Calculated properties

| Compound | Case | Functional | Result |
|---|---|---|---|
| second transition state in the aqueous cleavage of the Si-C bond of SiF3-CH3 (a cluster model of a low-k organosilicate) by HF | 6 further explicit waters, etchant at 1 mol/L, associative path; at this point: Si-O forms | ωB97M-V/SMD//B3LYP-D4 | Si-C Wiberg bond order (bond to the leaving group) 0.76; intrinsic atomic orbital charge on the central Si 1.91 e; intrinsic atomic orbital charge on the leaving C -0.92 e; Si-O Wiberg bond order (forming bond) 0.15 |
| intermediate in the aqueous cleavage of the Si-C bond of SiF3-CH3 (a cluster model of a low-k organosilicate) by HF | 2 further explicit waters, etchant at 1 mol/L, associative path; at this point: adduct | ωB97M-V/SMD//B3LYP-D4 | Si-C Wiberg bond order (bond to the leaving group) 0.79; intrinsic atomic orbital charge on the central Si 1.96 e; intrinsic atomic orbital charge on the leaving C -0.95 e |
| the second intermediate in the aqueous cleavage of the Si-C bond of SiF3-CH3 (a cluster model of a low-k organosilicate) by water | 4 further explicit waters, in pure water, associative path; at this point: adduct | ωB97M-V/SMD//B3LYP-D4 | Si-C Wiberg bond order (bond to the leaving group) 0.78; intrinsic atomic orbital charge on the central Si 1.90 e; intrinsic atomic orbital charge on the leaving C -0.94 e; Si-O Wiberg bond order (new bond) 0.69 |
| the second transition state in the aqueous cleavage of the Si-C bond of Si(OSiH3)2(OH)-CH3 (a cluster model of a low-k organosilicate) by F⁻ | 3 further explicit waters, etchant at 1 mol/L, associative path; at this point: Si-C breaks and H transfer | ωB97M-V/SMD//B3LYP-D4 | Si-C Wiberg bond order (bond to the leaving group) 0.21; intrinsic atomic orbital charge on the central Si 1.92 e; intrinsic atomic orbital charge on the leaving C -1.00 e |
| aqueous Si(CH3)2(OH)-CH3 | before any attack on the bond shown by the dash | ωB97M-V/SMD//B3LYP-D4 | Si-C Wiberg bond order (bond to the leaving group) 0.82; intrinsic atomic orbital charge on the central Si 1.61 e; intrinsic atomic orbital charge on the leaving C -0.92 e; HOMO energy -10.185 eV; LUMO energy (may be a diffuse state) 0.965 eV |
| intermediate in the aqueous cleavage of the Si-C bond of Si(OSiH3)(OH)2-CH3 (a cluster model of a low-k organosilicate) by F⁻ | 3 further explicit waters, etchant at 1 mol/L, associative path; at this point: adduct | ωB97M-V/SMD//B3LYP-D4 | Si-C Wiberg bond order (bond to the leaving group) 0.77; intrinsic atomic orbital charge on the central Si 1.80 e; intrinsic atomic orbital charge on the leaving C -0.92 e; Si-F Wiberg bond order (new bond) 0.42 |
| second transition state in the aqueous cleavage of the Si-C bond of Si(OH)2F-CH2SiH3 (a cluster model of SiC or SiCO) by F⁻ | 3 further explicit waters, etchant at 1 mol/L, associative path; at this point: Si-C breaks and H transfer | ωB97M-V/SMD//B3LYP-D4 | Si-C Wiberg bond order (bond to the leaving group) 0.17; intrinsic atomic orbital charge on the central Si 1.99 e; intrinsic atomic orbital charge on the leaving C -1.20 e |
| the fourth transition state in the aqueous cleavage of the Si-C bond of SiF3-CH3 (a cluster model of a low-k organosilicate) by acid hydrolysis with H3O⁺ | 3 further explicit waters, etchant at 1 mol/L, associative path; at this point: Si-O forms, Si-C breaks and 3 H transfers | ωB97M-V/SMD//B3LYP-D4 | Si-C Wiberg bond order (bond to the leaving group) 0.46; intrinsic atomic orbital charge on the central Si 2.00 e; intrinsic atomic orbital charge on the leaving C -0.89 e |
| first transition state in the aqueous cleavage of the Si-C bond of SiF-CH2 at a corner of the cage Si4(CH2)6, whose other corners bear H (a cluster model of SiC) by F⁻ | 3 further explicit waters, etchant at 1 mol/L, associative path; at this point: Si-F forms | ωB97M-V/SMD//B3LYP-D4 | Si-C Wiberg bond order (bond to the leaving group) 0.80; intrinsic atomic orbital charge on the central Si 1.60 e; intrinsic atomic orbital charge on the leaving C -1.08 e; Si-F Wiberg bond order (forming bond) 0.25 |
| the intermediate in the aqueous cleavage of the Si-C bond of Si(OH)3-CH2SiH3 (a cluster model of SiC or SiCO) by HF2⁻ | 2 further explicit waters, etchant at 1 mol/L, associative path; at this point: adduct | ωB97M-V/SMD//B3LYP-D4 | Si-C Wiberg bond order (bond to the leaving group) 0.74; intrinsic atomic orbital charge on the central Si 1.82 e; intrinsic atomic orbital charge on the leaving C -1.12 e; Si-F Wiberg bond order (new bond) 0.47 |
| second transition state in the aqueous cleavage of the Si-C bond of Si(OH)2F-CH3 (a cluster model of a low-k organosilicate) by F⁻ | 3 further explicit waters, etchant at 1 mol/L, associative path; at this point: Si-C breaks and 2 H transfers | ωB97M-V/SMD//B3LYP-D4 | Si-C Wiberg bond order (bond to the leaving group) 0.24; intrinsic atomic orbital charge on the central Si 1.96 e; intrinsic atomic orbital charge on the leaving C -0.98 e |
| the intermediate in the aqueous cleavage of the Si-C bond of Si(OH)3-CH(SiH3)2 (a cluster model of SiC or SiCO) by water | 3 further explicit waters, in pure water, associative path; at this point: adduct | ωB97M-V/SMD//B3LYP-D4 | Si-C Wiberg bond order (bond to the leaving group) 0.70; intrinsic atomic orbital charge on the central Si 1.77 e; intrinsic atomic orbital charge on the leaving C -1.29 e |
| intermediate 2 of the aqueous Si(NH₂)₃-CH₂SiH₃ + HF reaction (Si-C bond breaking, cluster model of SiCN) | 3 further explicit waters, etchant at 1 mol/L, associative path; at this point: adduct | ωB97M-V/SMD//B3LYP-D4 | Si-C Wiberg bond order (bond to the leaving group) 0.69; intrinsic atomic orbital charge on the central Si 1.69 e; intrinsic atomic orbital charge on the leaving C -1.09 e |
| second intermediate in the aqueous cleavage of the Si-C bond of SiF3-CH3 (a cluster model of a low-k organosilicate) by HF | 6 further explicit waters, etchant at 1 mol/L, associative path; at this point: adduct | ωB97M-V/SMD//B3LYP-D4 | Si-C Wiberg bond order (bond to the leaving group) 0.74; intrinsic atomic orbital charge on the central Si 1.89 e; intrinsic atomic orbital charge on the leaving C -0.93 e; Si-O Wiberg bond order (new bond) 0.32 |
| the third transition state in the aqueous cleavage of the Si-C bond of Si(OSiH3)(OH)2-CH3 (a cluster model of a low-k organosilicate) by water | 3 further explicit waters, in pure water, associative path; at this point: Si-C breaks and 2 H transfers | ωB97M-V/SMD//B3LYP-D4 | Si-C Wiberg bond order (bond to the leaving group) 0.37; intrinsic atomic orbital charge on the central Si 1.83 e; intrinsic atomic orbital charge on the leaving C -0.96 e |
| second transition state in the aqueous cleavage of the Si-C bond of SiF3-CH3 (a cluster model of a low-k organosilicate) by HF2⁻ | 6 further explicit waters, etchant at 1 mol/L, associative path; at this point: Si-F forms and H transfer | ωB97M-V/SMD//B3LYP-D4 | Si-C Wiberg bond order (bond to the leaving group) 0.75; intrinsic atomic orbital charge on the central Si 1.92 e; intrinsic atomic orbital charge on the leaving C -0.94 e; Si-F Wiberg bond order (forming bond) 0.15 |